DFT results

RPBE ΔSCF on r2SCAN+rVV10 geometries predicts that a Si atom (in Cl3Si; bonded to 3 Cl, and to 3 Pd of the surface) of reacted Si2Cl6 (split into Cl3Si (on Pd), 2 × Cl (on Pd) and ClSi (on Pd)) on bare Pd(111) (coverage 0.95 per nm²) (remark: its lab check passed, but had no case like this; other products may be lower) has a Si 2p3/2 core-level binding energy relative to E_F (calibrated against one experimental peak) of 101.05 eV.
rev-vdW-DF2 gives Ni(tmeda)Cl adsorbed on Al-terminated Ni2Al3(10-11) (tmeda: tetramethylethylenediamine) a net Bader charge of the adsorbate of -2.23 e, a ΔΦ_ads at an area of 1.93 nm² per adsorbate of -0.80 eV and a highest harmonic vibrational frequency of the adsorbate of 3062 1/cm.